Simulation summary

- trigonal CMoNTi (No. 156), +0.5% uniaxial deformation along [0001]: PBE mean transverse strain -0.189 %
- WN (P63/mmc), +2.25% uniaxial strain along [1-100]: PBE mean transverse strain -0.539 %
- monoclinic cesium strontium chloride (No. 8), -1.5% uniaxial deformation along [100]: PBEsol mean transverse strain 0.587 %
- rhombohedral AgCuO6Ta2 (No. 155), -0.5% uniaxial deformation along [0001]: PBEsol mean transverse strain 0.178 %
- hexagonal CoMnP (No. 189), +0.75% uniaxial deformation along [1-100]: PBEsol mean transverse strain -0.224 %
- tetragonal PbSeSnTe (No. 123), -1.5% uniaxial deformation along [001]: PBEsol mean transverse strain 0.071 %
- BiSb3SeTe5 (R3m), -1.5% uniaxial strain along [1-100]: PBE+D3(BJ) mean transverse strain 0.509 %
- chalcopyrite CuGaSe2 (I-42d), -1% uniaxial strain along [110]: PBEsol mean transverse strain 0.301 %
- hexagonal C2NbSi (No. 186), -0.8% uniaxial deformation along [11-20]: PBE mean transverse strain 0.194 %
- tetragonal HfO8TiZr2 (No. 82), +1% uniaxial deformation along [001]: PBEsol mean transverse strain -0.162 %
- hexagonal AsNi6P3Sc (No. 187), +1.2% uniaxial deformation along [0001]: PBE mean transverse strain -0.371 %
- stishovite (SiO2) (P42/mnm), -2.4% uniaxial strain along [110]: PBEsol mean transverse strain 0.272 %
- NbRu4MoC6 (P-6m2), +1.5% uniaxial strain along [0001]: PBEsol mean transverse strain -0.407 %
- SnSi4Ge5 (I-4), -1% uniaxial strain along [001]: r²SCAN mean transverse strain 0.274 %
- corundum-type vanadium sesquioxide, +3% uniaxial deformation along [0001]: PBE mean transverse strain 1.059 %
- rhombohedral Al2InO6Sc (No. 146), -4.5% uniaxial deformation along [0001]: PBE mean transverse strain 0.801 %